Task: estimate the transition-state theory on r2SCAN+rVV10 result for the reaction Si-O + H2O → Si-OH + H-O of one molecule with one Si-O bond in amorphous Na2Si2O5 (at one 1.63 Å bond picked as typical, with the attacked Si bonded to 4 O, and the leaving O to 2 Si and 1 Na at angles of 117° and 122° to the bond) (remark: not checked against measurements; a learned potential made the glass; other bonds change too; may be several orders of magnitude too high; the search is unsure in glasses with a metal; the highest of 2 saddles; rough, as the saddle's unstable mode wasn't resolved; a higher saddle may lie on the way; no tunnelling or back reaction).
Answer: lg r at 25 °C (reaction frequency r per bond in s⁻¹, gas uptake equilibrated at 1 bar) -23.6